anatase-phase TiO₂ (space group I41/amd) with 6.25% of the Ti atoms replaced by Si (1.8×10²¹ cm⁻³), periodic dopants in charge state q = 0, undoped lattice parameters from r2SCAN, w/o SOC by TASK on r2SCAN geometries (remark: not checked against measurements; other states lie between the host-like edges) -> calculated E_LUMO − E_HOMO of the doped cell over the sampled k-points 2.816 eV